{"compound": "Ge2N2O", "space_group": "Cc, #9", "method": "DFT (PBE)", "CBM effective mass [m0]": 0.15}